Simulation summary

| compound | symmetry | theory | formation energy [eV per atom] | lab value |
|---|---|---|---|---|
| SrCrO4 | I41/a | r2SCAN | -2.54 | SrCrO4 (monoclinic, P21/c): formation enthalpy -1435 kJ/mol |